Formula	Space group	Functional	Result	measured
cadmium bromide	Pnnm	HSE06	calculated band gap 3.11 eV	CdBr2 (R-3m): band gap = 4.5 eV
VH₂BO₅	P1̄	r2SCAN	density 2.89 g/cm³; energy above competing phases 57 meV/atom; cohesive energy 5.28 eV/atom	-